Calculated properties

Q: What does HSE give for NbSbF10 (space group P-1)?
A: The computed E_g is 7.02 eV.

Task: estimate the r²SCAN+rVV10 result for C14H12N4O3 (space group P-1).
Answer: average Bader volume per C atom 9.0 Å3, average Bader volume per H atom 6.0 Å3, average Bader volume per O atom 17.0 Å3 and average Bader volume per N atom 12.4 Å3

Q: What does r²SCAN give for Pd5Mg2As (space group Pbam)?
A: The minimum palladium–arsenic bond distance d_min is 2.56 Å and the minimum magnesium–palladium bond distance d_min is 2.68 Å.

Task: estimate the r²SCAN result for Ag5Sb (space group P-62m).
Answer: Ag 4d PDOS per atom integrated over occupied states 9.9, occupied Ag 4d band center relative to the Fermi level -4.80 eV, Sb 5s PDOS per atom integrated over occupied states 1.8, occupied Sb 5s band center relative to the Fermi level -9.46 eV, Sb 5p PDOS per atom integrated over occupied states 3.9 and occupied Sb 5p band center relative to the Fermi level -3.53 eV